Simulation summary

When an O atom (neighbours Zn at 1.90 Å (which has 4 O), Zn at 1.95 Å (3 O), Zn at 2.00 Å (4 O), Zn at 2.09 Å (5 O); 3.51 Å from the defect) at an O vacancy (charge +1; the missing O was bonded to 2 Ga and 1 Zn; nearest metals Ga at 2.3 Å, Zn at 2.7 Å, Ga at 3.2 Å, Ga at 3.3 Å and Zn at 3.5 Å) in amorphous InGaZnO4 is calculated with DFT (r2SCAN) (remark: a learned potential made the glass; this form is never the stable one in HSE06), the s contribution to the local spin moment in the PAW sphere is 0.005 electrons and the p-electron spin moment of the atom within its PAW sphere is 0.064 electrons.